Simulation summary

Crystal	Symmetry	Case	Theory	Remark	Result
gas-phase oxidative addition Rh(EtCp) + CH3CH2I → Rh(C2H5)(EtCp)I	-	-	PW6B95-D3(BJ)//ωB97X-D3(BJ)	the same calculation in ωB97M-V missed its lab check on activation energies; backside and radical paths weren't searched	enthalpic barrier at 298 K from infinitely separated reactants along the triplet reaction path -61.6 kJ/mol
one tantalum atom on an unsupported, defect-free monolayer of 1T-PtS2	-	-	HSE06+rVV10 on r²SCAN+rVV10 geometries	the same calculation in r2SCAN+rVV10 missed its lab check; may not be converged; at its deepest site the atom has taken the place of one Pt, which it pushed off	Eb at the lowest-energy site, relative to the free atom (positive = bound) 7.70 eV
unsupported (100) film of bct (P42/mnm) GaN, 6 cation layers thick	-	planes indexed in a 5.5 × 5.5 × 3.2 Å lattice, (2×1) surface mesh, loading of 4 H2O/35 Å² on each face	one-shot HSE06 on r²SCAN+rVV10 orbitals and geometries	not checked against measurements; sensitive to the arrangement of H; the k-mesh can miss a band edge	VBM depth below the mean vacuum level of the two faces 5.07 eV; Eea averaged over the two sides 1.86 eV; calculated bandgap (counting any surface states) 3.21 eV
monoclinic ZrO2	P21/c	Ca–Ta complex (Ca_Zr–Ta_Zr), charge 0, spin 1/2, about C1 symmetry, nucleus: Ta with 7 O at 1.85 to 2.27 Å, part of the defect, 4.4 Å from the atom with the most spin	PBEsol on HSE06 geometries	transition-metal guests' couplings missed their lab check; this charge is never the stable one; the isotropic part lacks core polarization	tantalum-181 axial hyperfine constant (A∥ − a)/2 -0.10 MHz